- ZrPtSi2 in Cmcm, (001) surface, 3.9 Å film: PBEsol theoretical E$_{gap}$ 0.00 eV
- Ba$_3$LiZn$_2$Cd$_3$Ga$_6$ in C2, #5: r2SCAN ρ$_{calc}$ 6.055 g/cm^3, nearest-neighbor distance averaged over all atoms 2.848 angstrom, cell parameter a 6.474 angstrom, length of lattice vector b 11.34 angstrom, c 10.20 angstrom, β angle of the conventional unit cell 107.1 °
- Cu$_2$Sb$_2$S$_5$, substitutional Ti on the Sb site in a sheet, 1 in 8: N12 vacuum work function 5.82 eV
- intermetallic Ti$_2$Ta$_2$CoAl$_7$ in Imm2, #44, neutral interstitial H atom, 24-atom cell: PBEsol+DMFT largest paramagnetic-state d-shell local moment at long times 0.417 μB, largest instantaneous d-shell moment m$_{inst}$ 1.631 μB
- SbSeCl in P63mc, Br substituting for Se, 1 in 18: HSE06+D3(BJ) (remark: doubtful) ΔE$_{sub}$ 0.28 eV
- Rb2CuCl2Br2 in P21/c, Ga substituting for Cu, 1 in 4: PBEsol+D3(BJ) (remark: doubtful: it includes the strain energy of another functional's geometry) ΔE$_{sub}$ -2.59 eV
- intermetallic Mg$_5$Pd$_4$In$_4$ in I4/m, #87, (101) surface, 9.9 Å film: vdW-DF2 (remark: doubtful: it includes the strain energy of another functional's geometry) surface energy σ 0.63 J/m2
- MgCdZn$_2$SeS$_3$ in Cm, #8: LDA (remark: doubtful: it includes the strain energy of another functional's geometry) MgCdZn$_2$S$_4$–MgCdZn$_2$Se$_4$ mixing energy (R3m endmembers as reference) 18.05 meV/atom
- Ba3ZnO4 in R-3c, neutral Ba-on-Zn antisite, 32-atom cell, from the pure elements: HSE06 (remark: doubtful: it includes the strain energy of another functional's geometry) ΔE$_f$ 0.21 eV
- Fe2Te in P-3m1, Ru substituting for Fe (10-fold site), 1 in 16: BEEF-vdW density of states within about 0.4 eV of the Fermi energy 0.891 states/eV per atom, spin polarization near E$_F$ -26.24 %, total magnetic moment per cell 31.84 μB, maximum spin magnetic moment on a single atom 2.450 μB
- BaO, (10-10) film, about 8 Å thick, with Sr for the outermost Ba: r2SCAN E$_{vac}$ − E$_{VBM}$ 3.36 eV
- intermetallic Mn$_6$Ga$_5$ in P6$_3$/mmc, #194, neutral Ga vacancy defect (next to 2 Ga and 6 Mn), 44-atom cell: PBEsol+DMFT largest paramagnetic-state d-shell local moment at long times 3.252 μB, largest instantaneous d-shell moment m$_{inst}$ 3.473 μB
- ordered W$_{0.625}$Mo$_{0.375}$ in P4/mmm, #123, neutral W vacancy defect (site 1 of 3), 32-atom cell: HSE06 density of states within about 0.4 eV of the Fermi energy 0.440 states/eV per atom
- orthorhombic-I zirconia in Pbca, #61, (010) surface, 10.0 Å film: r2SCAN E$_{vac}$ − E$_{VBM}$ 7.39 eV
- Cd4STe3 in Pmm2, Sb substituting for Te (site 2 of 2), 1 in 12: HSE06 (remark: doubtful: it includes the strain energy of another functional's geometry) ΔE$_{sub}$ 2.14 eV
- PdCrO$_4$ (palladium chromium oxide) in I4$_1$md, #109: MGGAC net spin moment 0.33 μB per atom
- Bi$_2$Ge$_3$O$_9$ in P6$_3$/m, #176, substitutional Fe on the Ge site, 1 in 6: r2SCAN (remark: doubtful: two programs disagree under PBEsol) ΔE$_{sub}$ 2.19 eV
- Sc3Ni2Ga in P4/mmm, (110) surface, 11.2 Å film: r2SCAN density of states within about 0.2 eV of the Fermi energy 0.709 states/eV per atom
- Mg5Ga4Al4 in I4/m: LDA density of states within about 0.4 eV of the Fermi energy 0.362 states/eV per atom
- MgZn$_3$Ag$_2$F$_{10}$ (magnesium zinc silver fluoride) in Cm, #8: PET-MAD-S 1.6 (machine-learned potential) volume per atom 12.7 A^3/atom
- Mo$_{10}$B$_4$AsP in I422, #97: r2SCAN+SOC volume per atom 12.6 A^3/atom
- intermetallic Ni$_3$AuInBi in P3m1, #156, (11-20) surface, 4.4 Å film: AM05 (remark: doubtful: it includes the strain energy of another functional's geometry) surface energy σ 1.09 J/m2
- intermetallic Mg$_2$Ag$_2$In in P4/mbm, #127, (100) surface, 11.3 Å film: HSE06 vacuum work function 3.68 eV
- Ag$_2$Ga$_2$SeTe$_3$ in C2, #5: MS0 effective mass of electrons 0.06 m_0